First-principles data

| Compound | Symmetry | System | Functional | Remark | Formation energy [eV] |
|---|---|---|---|---|---|
| orthorhombic Au8AgIn2 | Immm | neutral gold vacancy (12-fold site), 33-atom supercell, referenced to the pure elements | WC | doubtful: it includes the strain energy of another functional's geometry | 1.04 |
| monoclinic Ti3Co2Pd2As4 | Pm | neutral palladium vacancy (10-fold site), 33-atom supercell, referenced to the pure elements | DFT-PBEsol | - | 1.09 |
| monoclinic YAg4Al8 | C2/m | neutral aluminum vacancy (12-fold site), 26-atom supercell, referenced to the pure elements | vdW-DF3-opt1 | doubtful: it includes the strain energy of another functional's geometry | 0.04 |
| TiSi3O8 | Pmmm | neutral O vacancy (site 2 of 4), 36-atom cell, from the pure elements | DFT-PBEsol | - | 6.05 |
| tetragonal FeCoGa2 | P4/mmm | neutral iron vacancy, 32-atom supercell, referenced to the pure elements | DFT-r2SCAN | doubtful | -1.67 |
| monoclinic BaGeAs2O8 | C2/m | neutral oxygen vacancy (site 2 of 3), 36-atom supercell, referenced to the pure elements | DFT-PBEsol | doubtful: two programs disagree under PBEsol | 2.09 |
| TaPt4Zn3 | P4/mmm | neutral Pt-on-Zn antisite (site 2 of 2), 32-atom cell, from the pure elements | MACE-MPA-0 (machine-learned potential) | - | 0.94 |
| tetragonal Sr3TiRuO7 | I4mm | neutral strontium vacancy (site 1 of 3), 48-atom supercell, referenced to the pure elements | DFT-PBEsol | doubtful | 5.64 |
| monoclinic Mg2HfTiN4 | P2/m | neutral titanium vacancy, 32-atom supercell, referenced to the pure elements | DFT-r2SCAN | - | 10.95 |
| tetragonal Cd4Se3Te | P-4m2 | neutral tellurium-on-selenium antisite (site 2 of 2), 32-atom supercell, referenced to the pure elements | vdW-DF3-opt1 | doubtful: it includes the strain energy of another functional's geometry | 0.39 |
| tetragonal BaRuRhP2 | I-4m2 | neutral ruthenium vacancy, 25-atom supercell, referenced to the pure elements | DFT-r2SCAN | - | 2.11 |
| tetragonal Zr4MoIn3 | P4/mmm | neutral interstitial molybdenum, 32-atom supercell, referenced to the pure elements | OFR2 | doubtful: it includes the strain energy of another functional's geometry | 2.49 |
| trigonal Hf5S3Se5Te2 | P3m1 | neutral interstitial selenium, 45-atom supercell, referenced to the pure elements | r²SCAN+rVV10 | - | 1.72 |
| hexagonal La5Pb3Se | P63/mcm | neutral xenon interstitial defect, 36-atom supercell, referenced to the pure elements | DFT-HSE06 | doubtful: it includes the strain energy of another functional's geometry | 4.60 |
| rhombohedral Mn3WO6 | R-3 | neutral manganese-on-tungsten antisite (site 1 of 2), 40-atom supercell, referenced to the pure elements | DFT-r2SCAN | not the ground state | 1.14 |
| hexagonal Pd5AgSn3 | P63/mcm | neutral palladium vacancy (11-fold site), 36-atom supercell, referenced to the pure elements | r²SCAN+SOC | doubtful: it includes the strain energy of another functional's geometry | 0.75 |
| triclinic InGa5P3Sb3 | P1 | neutral interstitial indium, 24-atom supercell, referenced to the pure elements | DFT (LDA) | doubtful: it includes the strain energy of another functional's geometry | 1.68 |
| KSrNb2O6F | Immm | neutral Nb vacancy, 44-atom cell, from the pure elements | SevenNet-0 (machine-learned potential) | - | 11.94 |
| monoclinic W3Mo | C2/m | neutral tungsten vacancy (site 2 of 3), 32-atom supercell, Mo-rich conditions | DFT-r2SCAN | doubtful | 3.47 |
| In4Al2N5As | Cm | neutral As-on-In antisite (site 3 of 4), 36-atom cell, from the pure elements | DFT-r2SCAN | - | 2.21 |
| CrPd14Te | P4/mmm | neutral Pd vacancy (site 4 of 5), 32-atom cell, from the pure elements | DFT-PBEsol | - | 0.77 |
| Zr6PdBi2 | P31m | neutral Zr vacancy (13-fold site), 27-atom cell, from the pure elements | DFT-r2SCAN | - | 2.37 |
| tetragonal InBi3Te4 | I4/mmm | neutral tellurium vacancy (next to 4 Bi and 2 In), 40-atom supercell, referenced to the pure elements | DFT-r2SCAN | - | 0.16 |
| LiBa3Ru2O9 | P-3m1 | neutral O vacancy (next to 2 Ru), 30-atom cell, from the pure elements | r²SCAN+rVV10 | - | 3.20 |